First-principles data

compound	case	theory	remark	result
Si(100)(2×1) with 0.5 ML OH and 0.5 ML H paired on each dimer, with OH confined to one side of the row	surface Si atom (bonded to H and 2 Si, and to Cl of the adsorbate; 1.5 Å below the adsorbate-free surface's top heavy atom) beside reacted Cl2 (split into 2 × Cl (on Si)), coverage 0.85 per nm²	HSE06 ΔSCF on r²SCAN+rVV10 geometries	other products may be lower	core-level Si 2p3/2 binding energy (from the vacuum level of the adsorbate-free surface, calibrated to one measured line) 104.84 eV; core-level Si 2p3/2 binding-energy shift (relative to the substrate's own line) 1.16 eV
a-SiO2 (4.1 Si-CH3/nm²)	Si atom (in a molecule with no bond to the surface; bonded to 3 O and C) of intact adsorbed SiPh(OMe)3, coverage 0.69 per nm²	r²SCAN ΔSCF on r²SCAN+rVV10 geometries	its lab check passed, but had no case like this; one small patch, and a learned potential made the glass	core-level Si 2p3/2 binding energy (from the vacuum level of the adsorbate-free surface, calibrated to one measured line) 106.43 eV; core-level Si 2p3/2 binding-energy shift (relative to the substrate's own line) -1.66 eV; initial-state part of the Si 2p3/2 shift (relative to the substrate's own line) -1.50 eV; final-state (screening) part of the Si 2p3/2 shift (relative to the substrate's own line) -0.16 eV